Q: What does PBEsol give for monoclinic AuSn₃Sb (space group P2₁/c)?
A: The bulk modulus is 54 GPa.

Q: What does r2SCAN+SOC give for a neutral Cu interstitial in Ga6N5Sb (space group Pm) (24-atom cell)?
A: The density of states within about 0.4 eV of the Fermi level is 0.080 states/eV per atom.

Q: What does PBEsol give for monoclinic La₄InCl₅ (space group C2/m)?
A: The density of states within about 0.4 eV of the Fermi level is 0.546 states/eV per atom.

Task: estimate the HSE06 result for Ge substituting for P (site 2 of 4) in Ga6AlP4As3 (space group Imm2) (1 in 8).
Answer: calculated widest gap near the Fermi level 1.488 eV and calculated gap between filled and empty levels 0.000 eV

Task: estimate the r2SCAN result for tetragonal RbCl₂F (space group P4/mmm) (remark: doubtful).
Answer: hole mass (harmonic mean over directions) 2.372 m_e

Q: What does SCAN give for a neutral interstitial Ar atom in trigonal RbNaPtF₆ (space group P312) (27-atom cell, from the pure elements) (remark: doubtful: it includes the strain energy of another functional's geometry)?
A: The defect formation energy is 0.41 eV.

Task: estimate the MACE-MPA-0 (machine-learned potential) result for tetragonal Sc₅IrIn₄ (space group P4/mmm).
Answer: energy of formation -0.56 eV/atom

Q: What does r2SCAN give for orthorhombic MgZn₂Te₃ (space group Cmc2₁)?
A: The lattice constant a is 4.386 Å, the lattice constant b is 22.96 Å and the lattice constant c is 7.217 Å.

Q: What does rSCAN give for an As-on-Be substitution in cubic BeTe (space group F-43m) (1 in 27) (remark: doubtful)?
A: The net spin moment of the cell is 0.499 μB and the largest spin moment on one atom is 0.111 μB.

Q: What does vdW-DF-cx give for a tetragonal Ta₂MoO₆(001) slab (space group P4₂/mnm) (17.0 Å film)?
A: The work function is 3.52 eV.

Q: What does PBEsol give for La2CdHgSi2 (space group C2)?
A: The volume is 24.2 Å³/atom.

Task: estimate the r2SCAN result for orthorhombic Ag₂CrGaF₈ (space group Cmmm).
Answer: mean electron mass 0.58 m_e

Q: What does r2SCAN+SOC give for a tetragonal Ta₂MoSi₂(100) slab (space group P4/mbm) (9.8 Å film)?
A: The density of states within about 0.2 eV of the Fermi level is 0.435 states/eV per atom.

Q: What does r2SCAN+rVV10 give for the neutral Te vacancy in rhombohedral CaTlTeI (space group R3m) (28-atom cell, from the pure elements)?
A: The defect formation energy is 3.51 eV.

Q: What does PBEsol+U give for Ca3CuN2O (space group P4/mmm)?
A: The density of states within about 0.4 eV of the Fermi level is 0.447 states/eV per atom.

Q: What does MVS give for the neutral O vacancy (site 2 of 2) in tetragonal MgMnSe₂O₈ (space group I-4m2) (36-atom cell)?
A: The net spin moment of the cell is 14.99 μB and the largest spin moment on one atom is 4.592 μB.